When phenol adsorbed on bare Cu(111) (associative (non-dissociative) adsorption at 1.14 nm⁻²) is calculated with r²SCAN+rVV10, the shortest bond from adsorbate C to surface Cu is 2.54 Å, the largest change in C-O bond length on adsorption is -0.013 Å and the largest change in C-C bond length on adsorption is 0.010 Å.